Calculated properties

HfZrO4 (Pc), La on Hf's site next to a vacancy of O, polar orthorhombic phase, Hf and Zr in alternate (001) planes, charge -3, on the O site with 2 Hf at 2.04 to 2.13 Å and 1 Zr at 2.17 Å, atom: Zr with 6 O at 2.07 to 2.58 Å, 2.0 Å from the defect by r²SCAN ΔSCF (remark: such values missed their lab check, which had only other elements; less sure, as charge may have moved towards the hole) => core-level Zr 3d binding-energy shift (relative to the perfect crystal) -2.45 eV, final-state (screening) part of the Zr 3d shift (relative to the perfect crystal) -1.21 eV